DFT results

Compound	Case	Functional	Remark	Result
MoO2I2* → MoO2I* + I* on Mo(110) already carrying 10.7 × 10¹⁴ H adatoms/cm²	slab cell with a surface area of 1.12 nm²	r2SCAN+rVV10//rev-vdW-DF2	the same calculation in rev-vdW-DF2 missed its lab check on clean surfaces' barriers; it may split as it lands	intrinsic activation energy of the surface step, from the adsorbed reactant 0.10 eV
reaction CoO(EtCp)* → Co(EtCp)* + O* on Co(0001)	-	RPBE//rev-vdW-DF2	-	intrinsic activation energy of the surface step, from the adsorbed reactant 0.49 eV
the reaction AlCpI2* → AlCpI* + I* on Al-terminated D023-ZrAl3(110)	-	r2SCAN+rVV10//rev-vdW-DF2	the same calculation in rev-vdW-DF2 missed its lab check	intrinsic activation energy of the surface step, from the adsorbed reactant 0.09 eV; transition-state level on the energy profile, with the gas-phase reactant as zero -2.34 eV
cleavage of hydrogen from surface-bound CH3CHCH, with CH3CCH and H both staying adsorbed, on Mo5Si3(110) terminated by silicon	-	r2SCAN+rVV10//rev-vdW-DF2	the same calculation in rev-vdW-DF2 missed its lab check	intrinsic activation energy of the surface step, from the adsorbed reactant 0.63 eV
CHC(C)NCCHN(ads) → CHC(C)N(ads) + CCHN(ads) on mixed-terminated (Co/Si) CoSi2(110)	-	optB88-vdW//rev-vdW-DF2	the same calculation in rev-vdW-DF2 missed its lab check	intrinsic activation energy of the surface step, from the adsorbed reactant 0.82 eV
the reaction Ir(C2H4)(Cp)* → Ir(Cp)* + C2H4* on Ir(100)	-	RPBE//rev-vdW-DF2	an adsorbate's ring lies on the surface, and has nearly left its metal; close to its periodic image, so may depend on the cell's size	intrinsic activation energy of the surface step, from the adsorbed reactant 1.36 eV
reaction Ni(CH2CHCH2)(Cp)* → Ni(CH2CHCH)(Cp)* + H* on Al/Ni-terminated NiAl(110) precovered with 3.0 (Cp) per nm²	slab cell with a surface area of 1.64 nm²	rev-vdW-DF2	this method missed its lab check on clean surfaces' barriers; the barrier may be too high, as the path starts above the reactants' lowest state	intrinsic activation energy of the surface step, from the adsorbed reactant 1.68 eV; transition-state level on the energy profile, with the gas-phase reactant as zero 1.14 eV
the reaction CH2NC(CH3)NCH* → CHNC(CH3)NCH* + H* on Al/Ru-terminated RuAl(110)	-	RPBE//rev-vdW-DF2	-	intrinsic activation energy of the surface step, from the adsorbed reactant 0.24 eV
the reaction SiBr2Cl* → SiBrCl* + Br* on Si/Ti-terminated C54-TiSi2(131) (axes a < b < c)	-	optB88-vdW//rev-vdW-DF2	the same calculation in rev-vdW-DF2 missed its lab check; the saddle is mainly another motion than the bond's breaking; further bonds break past the saddle	intrinsic activation energy of the surface step, from the adsorbed reactant 0.48 eV
SiHCH3(ads) → CH3(ads) + SiH(ads) on mixed-terminated (Si/Ti) Ti5Si3(0001)	-	RPBE//rev-vdW-DF2	the program warned about an electronic state; the barrier may be too low, as DFT didn't follow the whole path	intrinsic activation energy of the surface step, from the adsorbed reactant 1.08 eV
CH3C(CH3)O* dissociation to CH3C(CH2)O* + H* at the (110) surface of tungsten	-	r2SCAN+rVV10//rev-vdW-DF2	the same calculation in rev-vdW-DF2 missed its lab check	intrinsic activation energy of the surface step, from the adsorbed reactant 0.43 eV; transition-state level on the energy profile, with the gas-phase reactant as zero -1.83 eV
reaction Cu(Me-amd)* → Cu(CH3NC(CH3)NCH2)* + H* on Al-terminated θ-CuAl2(001) precovered with 16.4 H per nm²	1.46 nm² cell, Me-amd: N,N'-dimethylacetamidinate	rev-vdW-DF2	this method missed its lab check on clean surfaces' barriers; the surface itself rearranges; the layer rearranges into a higher form than its reference, and a lower one may exist; an adsorbed state may be short-lived; it may split as it lands; the barrier may be too high, as the path starts above the reactants' lowest state; the search may have missed a lower arrangement of the layer; may include a further rebuilding of the surface	intrinsic activation energy of the surface step, from the adsorbed reactant 1.41 eV
the reaction Ru(acac)2(CO)2* → Ru(CH3C(O)CHC(CH2)O)(acac)(CO)2* + H* on Ru(10-15) precovered with 4.1 CH3 per nm²	1.69 nm² cell, acac: acetylacetonate	r2SCAN+rVV10//rev-vdW-DF2	the same calculation in rev-vdW-DF2 missed its lab check on clean surfaces' barriers	intrinsic activation energy of the surface step, from the adsorbed reactant 0.69 eV
reaction Rh(C2H4)2(Cp)* → Rh(C2H4)2* + (Cp)* on Rh(111) precovered with 5.1 O per nm²	slab cell with a surface area of 1.57 nm²	rev-vdW-DF2	this method missed its lab check on clean surfaces' barriers; only an estimate, as no saddle converged	intrinsic activation energy of the surface step, from the adsorbed reactant 1.00 eV
Si2Cl6(ad) → SiCl2SiCl3(ad) + Cl(ad) on Co/Si-terminated CoSi(100) precovered with CH2CHCH2 at 2.6 × 10¹⁴ cm⁻²	slab cell with a surface area of 1.17 nm²	optB88-vdW//rev-vdW-DF2	the same calculation in rev-vdW-DF2 missed its lab check on clean surfaces' barriers; it may split as it lands	intrinsic activation energy of the surface step, from the adsorbed reactant 0.20 eV
AlH(CH3)2* dissociation into Al(CH3)2* and H* on Al-terminated Al3Ta(110) with 8.6 preadsorbed Cl atoms per nm²	slab cell with a surface area of 1.4 nm²	optB88-vdW//rev-vdW-DF2	the same calculation in rev-vdW-DF2 missed its lab check on clean surfaces' barriers; the surface itself rearranges; the layer rearranges into a lower form than its reference; the layer has a lower arrangement that the search missed; counts from the reactant's rearranged layer; may include a further rebuilding of the surface; the barrier may be too low, as DFT didn't follow the whole path	intrinsic activation energy of the surface step, from the adsorbed reactant 0.11 eV